Simulation summary

Zn-Hf co-doped h-BN-like AlN (8.33% Zn, 8.33% Hf of cation sites), constrained to be planar, film constrained in plane to the (0001) net of the wurtzite phase, equibiaxial strain -2%, alloy modeled by one Al₄₀Zn₄Hf₄N₄₈ SQS; HSE06 on r2SCAN+rVV10 geometries (remark: not checked against measurements); highest occupied level with respect to that of the wurtzite film, using the anions for alignment: 1.11 eV; lowest unoccupied level with respect to that of the wurtzite film, using the anions for alignment: 0.64 eV
layered hexagonal (held flat) GaN with In on 8.33% of the cation sites, clamped to the wurtzite phase's (0001) plane at +3% biaxial strain, one quasi-random Ga44In4N48 cell; HSE06 on r2SCAN+rVV10 geometries (remark: not checked against measurements); highest occupied level with respect to that of the wurtzite film, using the anions for alignment: 0.28 eV; lowest unoccupied level with respect to that of the wurtzite film, using the anions for alignment: 0.32 eV
Ca-Hf co-doped h-BN-like AlN (8.33% Ca, 8.33% Hf of cation sites), constrained to be planar, film constrained in plane to the (0001) net of the wurtzite phase, equibiaxial strain -2%, alloy modeled by one Al₄₀Ca₄Hf₄N₄₈ SQS; HSE06 on r2SCAN+rVV10 geometries (remark: not checked against measurements); highest occupied level with respect to that of the wurtzite film, using the anions for alignment: 0.78 eV; lowest unoccupied level with respect to that of the wurtzite film, using the anions for alignment: 0.28 eV
Mg-Hf co-doped h-BN-like AlN (16.7% Mg, 16.7% Hf of cation sites), constrained to be planar, film constrained in plane to the (0001) net of the wurtzite phase, equibiaxial strain -2%, alloy modeled by one Al₃₂Mg₈Hf₈N₄₈ SQS; HSE06 on r2SCAN+rVV10 geometries (remark: not checked against measurements); highest occupied level with respect to that of the wurtzite film, using the anions for alignment: 0.87 eV; lowest unoccupied level with respect to that of the wurtzite film, using the anions for alignment: -0.48 eV